Calculated properties

Compound & Space group & System & Theory & Remark & Result \\
\hline
CsMg2Cd2As3 & Pmmm & Zn substituting for Cd, 1 in 8 & r²SCAN & - & unit-cell parameter a 4.439 Å; b-axis lattice constant 4.498 Å; cell parameter along the c axis 10.90 Å; average distance from the impurity site to the 4 nearest atoms 2.624 Å; relative change in volume per atom -1.144 % \\
IrLiMgZn & F222 & - & r²SCAN & - & mass per unit volume 8.457 g/cm³; ⟨d$_{NN}$⟩ 2.679 Å; mean interatomic distance between zinc and its 12 nearest neighbouring atoms 2.722 Å; mean interatomic distance between lithium and its 12 nearest neighbouring atoms 2.722 Å \\
LaB2C6 & P6/mmm & - & PBEsol & - & incompressibility 160 GPa \\
ferroelectric LiTaO3 & R3c & P substituting for O, 1 in 24 & PBEsol & - & net spin magnetization integrated over the cell 1 μ_B; largest local magnetic moment (spin contribution) 0.382 μ_B \\
Co2Pd & P-62m & (10-10) surface, 3.9 Å film & CHGNet 0.3.0 (machine-learned potential) & - & surface energy 1.42 J/m² \\
(100)-oriented BaC$_2$Mn$_2$ surface & I4/mmm & t$_{film}$ = 8.9 Å & PBEsol & - & ⟨d$_{NN}$⟩ 2.143 Å; slab thickness between the outermost nuclei 7.655 Å; minimum nearest-neighbour distance 1.857 Å \\
Al$_5$P$_4$Sb & I-4 & - & HSE06 & - & calculated band gap 2.05 eV \\
BeHg$_3$Te$_4$ & P-43m & neutral vacancy on the Hg sublattice, 32-atom cell, μ$_i$ = μ$_i$(pure element) & r²SCAN & doubtful & formation enthalpy 1.32 eV \\